DFT results

gaseous MnCp(C2H4)(CO)2 by ωB97M-V//PBE0-D3(BJ) => ground-state spin multiplicity 1
gaseous GaCl(OiPr)⁺, cation of: chloro(isopropoxo)gallium by ωB97M-V//ωB97X-D3(BJ) (remark: the ion is at best metastable) => ground-state spin multiplicity 1
gaseous Fe(CO)4(NH3) by ωB97M-V//PBE0-D3(BJ) => ground-state spin multiplicity 1
gaseous Ir(CO)2⁻, anion of: dicarbonyliridium by ωB97M-V//ωB97X-D3(BJ) => ground-state spin multiplicity 1
gaseous NbI, name: niobium monoiodide by ωB97M-V//ωB97X-D3(BJ) => ground-state spin multiplicity 5
gaseous IrHF⁻, anion of: fluorohydridoiridium by ωB97M-V//ωB97X-D3(BJ) => ground-state spin multiplicity 3
gaseous Fe(iPr-amd)3, iPr-amd: N,N'-diisopropylacetamidinato by ωB97M-V//PBE0-D3(BJ) (remark: a ground state's spin is unsure) => ground-state spin multiplicity 6
gaseous CrF5⁻, anion of: chromium pentafluoride by ωB97M-V//ωB97X-D3(BJ) => ground-state spin multiplicity 3
gaseous RuBr2(CO)4, name: dibromotetracarbonylruthenium by ωB97M-V//ωB97X-D3(BJ) => ground-state spin multiplicity 1
gaseous Ta(NH2)2⁺, cation of: diamidotantalum by ωB97M-V//ωB97X-D3(BJ) (remark: a ground state's spin is unsure) => ground-state spin multiplicity 3
gaseous NiHCl⁻, anion of: chlorohydridonickel by ωB97M-V//ωB97X-D3(BJ) => ground-state spin multiplicity 2
gaseous Ta(NMe2)3⁻, anion of: tris(dimethylamido)tantalum by ωB97M-V//ωB97X-D3(BJ) (remark: the ion is at best metastable) => ground-state spin multiplicity 2
gaseous PMe2 by ωB97M-V//PBE0-D3(BJ) => ground-state spin multiplicity 2
gaseous SiCl by ωB97M-V//PBE0-D3(BJ) => ground-state spin multiplicity 2
gaseous Ti(NEtMe)⁻, anion of: (ethylmethylamido)titanium by ωB97M-V//ωB97X-D3(BJ) => ground-state spin multiplicity 3
gaseous Ir(EtCp)(C2H4)⁺, cation of: (ethylcyclopentadienyl)(ethylene)iridium by ωB97M-V//ωB97X-D3(BJ) => ground-state spin multiplicity 2
gaseous MoHBr3 by ωB97M-V//PBE0-D3(BJ) => ground-state spin multiplicity 3
gaseous LaI2 by ωB97M-V//PBE0-D3(BJ) => ground-state spin multiplicity 2
gaseous SnBr3⁺, cation of: tin tribromide by ωB97M-V//ωB97X-D3(BJ) => ground-state spin multiplicity 1
gaseous TaH2Cl⁻, anion of: chlorodihydridotantalum by ωB97M-V//ωB97X-D3(BJ) (remark: a ground state's spin is unsure) => ground-state spin multiplicity 4
gaseous Mo(OH)4, name: tetrahydroxomolybdenum by ωB97M-V//ωB97X-D3(BJ) => ground-state spin multiplicity 3
gaseous IrFCl3⁺, cation of: trichlorofluoroiridium by ωB97M-V//ωB97X-D3(BJ) => ground-state spin multiplicity 1
gaseous RhO(OH)2⁺, cation of: dihydroxooxorhodium by ωB97M-V//ωB97X-D3(BJ) (remark: a ground state's spin is unsure) => ground-state spin multiplicity 3
gaseous Ta(O)H⁻, anion of: hydridooxotantalum by ωB97M-V//ωB97X-D3(BJ) => ground-state spin multiplicity 2